When As2Nb3P2Ta (space group Pmm2, orthorhombic) is calculated with LDA, the DOS within ~0.4 eV of EF is 0.274 states/eV per atom. We ran mBJ on an Al(In)^{0} center in AlInN3Sc (space group P3m1, trigonal) (supercell size: 24 atoms) and found that its calculated largest energy gap near the Fermi level is 2.502 eV and its calculated E_LUMO − E_HOMO is 2.502 eV. We ran r2SCAN+D3(BJ) on a neutral S vacancy (2-fold site) in GaNbS2Se2 (space group Pm) (24-atom cell) and found that its average outward movement of the atoms coordinating the defect site is 0.595 angstrom and its max. displacement of host atoms is 0.772 angstrom. When the (111) surface of antifluorite Mg2Ge (space group Fm-3m) (18.4 Å film) is calculated with PBEsol, the calculated minimum direct band gap is 0.826 eV. In experiments on bulk Mg2Ge (antifluorite, Fm-3m), the smallest direct gap is 1.64 eV (E0 transition at k = 0, tentative assignment, electroreflectance). We ran LDA on a (110) film of GaBi (about 9 Å thick, with Sb for the outermost Bi) and found that its CBM depth below vacuum is 4.38 eV. We ran r2SCAN+D3(BJ)-ATM on beta-InSe (space group P63/mmc, hexagonal) and found that its volume per atom is 29.9 Å3/atom. We ran PBE on AsO8PY2 (space group I-4m2, tetragonal) and found that its reciprocal of the direction-averaged inverse hole effective mass is 3.750 m0, its polycrystalline shear modulus in the Voigt-Reuss-Hill approximation is 55.02 GPa, its E_Hill is 144.1 GPa, its maximum phonon frequency at Γ (simulation cell) is 986.1 1/cm, its excess enthalpy over a mechanical mixture of I41/amd YAsO4 and I41/amd YPO4 is 6.32 meV/atom and its ν (Hill average) is 0.310. We ran PBE on the (11-20) surface plane of CdCrSTe (space group P3m1, trigonal) (3.8 Å thick film) (remark: doubtful: it includes the strain energy of another functional's geometry) and found that its specific surface energy is 0.04 J m-2. We ran AM05 on the (10-10) surface plane of CuNiSb2 (space group P-3m1, trigonal) (3.5 Å thick film) and found that its electron work function is 4.55 eV. When HfPtSi2 (space group Pmn21, orthorhombic) is calculated with PBE, the DOS within ~0.2 eV of EF is 0.303 states/eV per atom. We ran PET-OMAD-S (machine-learned potential) on BaSr3Ca2Mo2O12 (space group P-4m2) and found that its maximum phonon frequency at Γ (simulation cell) is 833.5 1/cm. We ran HSE06 on the (11-20) surface of Cd2AsCl (space group P3m1) (4.4 Å film) and found that its calculated band gap is 2.55 eV. When Al3AsPSb (space group Cm, monoclinic) is calculated with PBEsol, the lattice parameter a is 13.51 angstrom, the unit-cell edge length b is 4.075 angstrom, the c is 5.754 angstrom, the mass per unit volume is 3.577 g/cm^3, the average nearest-neighbor distance is 2.435 angstrom and the β (conventional cell) is 115.2 °. We ran PBE on Al4InN6Y (space group Cm, monoclinic) and found that its reciprocal of the direction-averaged inverse hole effective mass is 1.340 m0. When the (110) surface of NiSi2 (space group Fm-3m) (5.8 Å film) is calculated with PBE, the average nearest-neighbor distance is 2.337 angstrom, the slab thickness between the outermost nuclei is 3.971 angstrom and the minimum nearest-neighbour distance is 2.315 angstrom. We ran PBEsol on the (100) surface plane of epsilon-NTi2 (space group P42/mnm, tetragonal) (9.9 Å thick film) and found that its DOS within ~0.2 eV of EF is 1.078 states/eV per atom.